Simulation summary

When ZnP2O6 [Cc] (+2% biaxial strain in the (001) plane, other dimensions held) is calculated with DFT-PBEsol, the E(ε) − E(0) is 2.485 meV atom⁻¹ and the average in-plane stress (tensile positive) is 1.925 GPa. When Zr2CN [R-3m] (-2.25% uniaxial strain along [11-20]) is calculated with PET-OMAD-S (machine-learned potential), the E(ε) − E(0) is 6.994 meV atom⁻¹ and the axial stress under uniaxial loading (tensile positive) is -8.318 GPa. We ran DFT-PBE on Cu2HgSnSe4 [I-4, #82] ((001) biaxial strain, ε = +1%) and found that its E(ε) − E(0) is 0.789 meV atom⁻¹ and its average in-plane stress (tensile positive) is 0.527 GPa. We ran PET-OMat-S (machine-learned potential) on Ag2In2GeS6 [Cc, #9] (+1.12% shear deformation between [010] and [001]) and found that its E(ε) − E(0) is 0.181 meV atom⁻¹ and its shearing stress (τ) is 0.206 GPa. We ran PET-OMAD-S (machine-learned potential) on VMoC2 [P4/mmm, #123] ((110) biaxial strain, ε = +0.75%) and found that its E(ε) − E(0) is 2.249 meV atom⁻¹ and its average in-plane stress (tensile positive) is 4.925 GPa. When HfF2I2 [Cmmm, #65] (uniaxial ε_[100] = +1.6%, ε_⊥ = 0) is calculated with SevenNet-l3i5+D3(BJ) (machine-learned potential), the E(ε) − E(0) is 3.732 meV atom⁻¹ and the axial stress under uniaxial loading (tensile positive) is 2.366 GPa. We ran non-SCC DFTB (tight binding) on beta-tridymite silica (uniaxially strained by -2% along [1-100]) and found that its E(ε) − E(0) is 3.136 meV atom⁻¹ and its axial stress under uniaxial loading (tensile positive) is -3.058 GPa. We ran SevenNet-0 (machine-learned potential) on ordered In0.6Ga0.4P [R3m, #160] ((0001) biaxial strain, ε = -3%) and found that its E(ε) − E(0) is 15.25 meV atom⁻¹ and its average in-plane stress (tensile positive) is -3.456 GPa. When K6ZnTe4 [P63mc, #186] ((0001) biaxial strain, ε = +2%) is calculated with PET-MAD-S 1.6 (machine-learned potential), the E(ε) − E(0) is 2.597 meV atom⁻¹ and the average in-plane stress (tensile positive) is 0.551 GPa. When ZrTaGe2 [Pmm2, #25] (uniaxially strained by -0.8% along [010]) is calculated with PET-OMAD-S (machine-learned potential), the E(ε) − E(0) is -0.329 meV atom⁻¹ and the axial stress under uniaxial loading (tensile positive) is -0.032 GPa. We ran DFT-r2SCAN on Cd2Zn3S3Se2 [R3m] (-3% uniaxial strain along [0001]) and found that its E(ε) − E(0) is 6.310 meV atom⁻¹ and its axial stress under uniaxial loading (tensile positive) is -2.746 GPa. We ran rigid-ion Morse (force field) on ordered Mg0.5Zn0.5O [P4/mmm, #123] (uniaxially strained by +1.5% along [110]) and found that its E(ε) − E(0) is 1.472 meV atom⁻¹ and its axial stress under uniaxial loading (tensile positive) is 3.285 GPa. When Ga2InN3 [P-3m1, #164] (uniaxially strained by -1% along [11-20]) is calculated with GFN1-xTB (tight binding), the E(ε) − E(0) is 0.594 meV atom⁻¹ and the axial stress under uniaxial loading (tensile positive) is -1.612 GPa. When Tl2InGaSe4 [I-42m] (+4.5% uniaxial strain along [001], other dimensions held) is calculated with SevenNet-0 (machine-learned potential), the E(ε) − E(0) is 11.00 meV atom⁻¹ and the axial stress under uniaxial loading (tensile positive) is 2.681 GPa. When ZnIn6GeN8 [P3m1] (+3.38% shear strain between [1-100] and [0001]) is calculated with GFN1-xTB (tight binding), the E(ε) − E(0) is 1.324 meV atom⁻¹ and the shearing stress (τ) is 0.766 GPa. We ran PET-OMat-S (machine-learned potential) on CdZnV2O7 [C2] (+2.25% biaxial strain in the (001) plane) and found that its E(ε) − E(0) is 3.730 meV atom⁻¹ and its average in-plane stress (tensile positive) is 1.897 GPa. When ferroelectric sodium nitrite (uniaxially strained by -1.6% along [001]) is calculated with DFT-PBEsol, the E(ε) − E(0) is 0.912 meV atom⁻¹ and the axial stress under uniaxial loading (tensile positive) is -1.070 GPa. When MnP-type nickel monosilicide [Pnma, #62] (-1.5% biaxial strain in (001), no Poisson relaxation) is calculated with GFN1-xTB (tight binding) (remark: doubtful: it relaxed to a cell whose proportions differ from the given one's by over 8%), the E(ε) − E(0) is 4.422 meV atom⁻¹ and the average in-plane stress (tensile positive) is -3.467 GPa. When InGa3P3Sb [Pmm2, #25] (uniaxially strained by -1.2% along [100]) is calculated with GFN1-xTB (tight binding), the E(ε) − E(0) is 1.030 meV atom⁻¹ and the axial stress under uniaxial loading (tensile positive) is -1.112 GPa. We ran PET-OMat-S (machine-learned potential) on clinopyroxene calcium magnesium metasilicate ((001) biaxial strain, ε = +2%) and found that its E(ε) − E(0) is 5.224 meV atom⁻¹ and its average in-plane stress (tensile positive) is 3.413 GPa. When BaPbTi2O6 [P4/mmm, #123] ((001) biaxial strain, ε = -2.25%) is calculated with LAK (remark: doubtful: it includes the strain energy of another functional's geometry), the E(ε) − E(0) is 38.88 meV atom⁻¹. We ran EAM (force field) on TiW [Cmmm] (+3.6% uniaxial strain along [001], other dimensions held) and found that its E(ε) − E(0) is 19.86 meV atom⁻¹ and its axial stress under uniaxial loading (tensile positive) is 10.11 GPa. We ran DFT-r2SCAN on NaBiZr2O6 [R3, #146] ((10-10) biaxial strain, ε = +2%) and found that its E(ε) − E(0) is 6.624 meV atom⁻¹ and its average in-plane stress (tensile positive) is 3.766 GPa. When antimony triselenide (Sb2Se3) [Pnma, #62] (uniaxial ε_[010] = +3%, ε_⊥ = 0) is calculated with PBE+D3, the E(ε) − E(0) is 5.595 meV atom⁻¹ and the axial stress under uniaxial loading (tensile positive) is 2.053 GPa.